Ga$_2$Zn$_3$Se$_6$ (R3, no. 146), As substituting for Se (As$_\text{Se}$) (site 1 of 4), substitution level 1/18 / r2SCAN / lattice constant a 6.841 Å / lattice constant c 19.44 Å / mean distance from the doped site to its 4 nearest neighbours 2.412 Å / change in volume per atom -0.376 %
antiperovskite Co$_3$MgC, In substituting for Mg (In$_\text{Mg}$), 25% In doping / r2SCAN / lattice constant a 3.787 Å / mean distance from the doped site to its 12 nearest neighbours 2.686 Å / change in volume per atom 2.318 %
CaSi3 (I4/mmm) / r2SCAN / lattice constant a 7.218 Å / lattice constant c 11.38 Å
TiPdNi2Ge2 (P4mm), Zn substituting for Ge (next to 4 Ni, 4 Pd and 1 Ti), 1 in 8 / r2SCAN / lattice constant a 3.657 Å / lattice constant c 6.216 Å / mean distance from the doped site to its 9 nearest neighbours 2.534 Å / change in volume per atom -0.197 %
monocalcium aluminate (CaAl$_2$O$_4$) (P2$_1$/m, no. 11), Na substituting for Ca (Na$_\text{Ca}$), substitution level 1/4 / r2SCAN / lattice constant a 5.550 Å / lattice constant b 3.734 Å / lattice constant c 7.117 Å / mean distance from the doped site to its 7 nearest neighbours 2.479 Å / change in volume per atom 0.074 %
AlRu$_2$LaO$_6$ (Pmn2$_1$, no. 31) / PBEsol / lattice constant a 7.539 Å / lattice constant b 5.554 Å / lattice constant c 5.146 Å
antiperovskite SnY$_3$C, Cd substituting for Sn (Cd$_\text{Sn}$), substitution level 1/8 / r2SCAN / lattice constant a 4.892 Å / mean distance from the doped site to its 12 nearest neighbours 3.445 Å / change in volume per atom 0.246 %
SnRhY$_2$ (P2$_1$/m, no. 11) / r2SCAN / lattice constant a 6.249 Å / lattice constant b 3.903 Å / lattice constant c 8.701 Å / density 6.658 g/cm³ / mean distance to the nearest neighbour 2.797 Å / β of the conventional cell 110.1 °
GaPdZr$_2$ (P4/mmm, no. 123) / r2SCAN / lattice constant a 3.062 Å / lattice constant c 7.827 Å
Al$_3$Zn$_3$Zr$_2$ (Pmmm, no. 47) / r2SCAN / lattice constant a 4.051 Å / lattice constant b 4.075 Å / lattice constant c 8.054 Å
SnZnPAs (I2$_1$2$_1$2$_1$, no. 24) / r2SCAN / lattice constant a 5.745 Å / lattice constant b 5.771 Å / lattice constant c 11.54 Å
PtY$_2$Si$_3$ (Fmmm, no. 69) / r2SCAN / lattice constant a 8.090 Å / lattice constant b 8.245 Å / lattice constant c 14.03 Å
Sn$_2$MnO$_2$Cl$_2$, S substituting for Cl (S$_\text{Cl}$) in a sheet, substitution level 1/10 / r2SCAN (remark: not the ground state) / lattice constant a 3.594 Å / lattice constant b 11.95 Å / height between the outermost atoms 3.780 Å / mean distance from the doped site to its 2 nearest neighbours 2.397 Å / change in area per atom -1.444 %
Zn$_2$Ag$_2$Ca (I4/mmm, no. 139), Au substituting for Ag (Au$_\text{Ag}$), substitution level 1/10 / r2SCAN / lattice constant a 4.221 Å / lattice constant c 11.19 Å / mean distance from the doped site to its 8 nearest neighbours 2.812 Å / change in volume per atom -0.123 %
In$_6$YLa (P$\bar{6}$m2, no. 187) / r2SCAN / lattice constant a 6.876 Å / lattice constant c 5.071 Å
high-pressure clinoenstatite (magnesium metasilicate), Pb substituting for Si (Pb$_\text{Si}$), 25% Pb doping / HSE06 / lattice constant a 9.661 Å / lattice constant b 9.071 Å / lattice constant c 5.157 Å / mean distance from the doped site to its 4 nearest neighbours 2.034 Å / change in volume per atom 7.951 %
ordered TaW$_{2.5}$Mo$_{0.5}$N$_4$ (P1, no. 1) / r2SCAN / lattice constant a 2.877 Å / lattice constant b 6.427 Å / lattice constant c 9.563 Å
Ta$_3$S$_2$ (I4/mmm, no. 139) / r2SCAN+D3(BJ) / lattice constant a 3.307 Å / lattice constant c 15.49 Å
Sb$_2$SSe$_2$ (R$\bar{3}$m, no. 166) / HSE06+D3 / lattice constant a 3.962 Å / lattice constant c 28.75 Å / density 5.525 g/cm³ / mean distance to the nearest neighbour 2.787 Å / mean spacing of the layers 9.583 Å
VHf2TaC4 (R-3m), Zr substituting for Hf, 1 in 8 / r2SCAN / lattice constant a 3.173 Å / lattice constant c 30.91 Å / mean distance from the doped site to its 6 nearest neighbours 2.305 Å / change in volume per atom 0.290 %
cubic hafnium pyrovanadate (Pa$\bar{3}$, no. 205), Bi substituting for vanadium (Bi$_\text{V}$), substitution level 1/8 / PBEsol / lattice constant a 8.907 Å / mean distance from the doped site to its 4 nearest neighbours 1.976 Å / change in volume per atom 0.980 %
β1-Cu3Al (Fm-3m), Mo substituting for Al, 1 in 8 / r2SCAN / lattice constant a 5.801 Å / mean distance from the doped site to its 8 nearest neighbours 2.571 Å / change in volume per atom 0.967 %
Pd4Au3Sn (I4/mmm) / r2SCAN / lattice constant a 4.227 Å / lattice constant c 14.75 Å / density 14.31 g/cm³ / mean distance to the nearest neighbour 2.791 Å / shortest distance between two atoms 2.784 Å
In$_5$N$_2$As$_2$Sb (Cm, no. 8) / r2SCAN / lattice constant a 13.38 Å / lattice constant b 4.041 Å / lattice constant c 10.00 Å / density 6.209 g/cm³ / mean distance to the nearest neighbour 2.379 Å / β of the conventional cell 120.2 °